Computed values

[PBEsol on r2SCAN+rVV10 geometries] free-standing (001) slab of tetragonal (P42/nmc) Hf0.5Zr0.5O2 with 6 cation layers, top and bottom each with 2 NH instead of O per 26 Å² cell, alternating atomic layers of Hf and Zr, (hkl) in the 3.6 × 3.6 × 5.2 Å setting (remark: not checked against measurements; the bare film is only metastable; it may have no barrier to the lower form; only metastable): energy change from the bare film (per O replaced by NH, taking up NH3 and giving off H2O, negative if favorable) = 1.083 eV
[PBEsol on r2SCAN+rVV10 geometries] Pca2_1 HfO2 (011) slab in vacuum (8 cation layers), 1 by 2 cell, polar axis c, positive face takes up 3 OH⁻ and negative face an equal number of H⁺ per 74 Å² cell (remark: not checked against measurements; includes the effect of the field from its faces' net charge; the bare film is only metastable; it may have no barrier to the lower form; only metastable): energy change from the bare film (per pair of charges put on the faces, taking up H2O, negative if favorable) = -2.353 eV
[r2SCAN+rVV10] Pca2_1 ZrO2 (101) slab in vacuum (8 cation layers), 1 by 2 cell, polar axis c, positive face takes up 3 OH⁻ and negative face an equal number of H⁺ per 74 Å² cell (remark: not checked against measurements; includes the effect of the field from its faces' net charge; the bare film is only metastable): energy change from the bare film (per pair of charges put on the faces, taking up H2O, negative if favorable) = -2.793 eV